Simulation summary

With DFT (r2SCAN), we obtain for Pd3Pb2S2 [C2/c, monoclinic] a net magnetic moment μ of 0.0 μB per atom. Calculations on Hg2AsF6 [Cmmm, orthorhombic] with DFT (r2SCAN) yield a formation energy per atom of -1.9 eV/atom. With r2SCAN+rVV10, we obtain for LaBi2O4I [P4/mmm, tetragonal] a net magnetic moment μ of 0.0 μB per atom. Calculations on K3Na2Th2F13 [Amm2] with DFT (r2SCAN) yield a net magnetic moment μ of 0.0 μB per atom.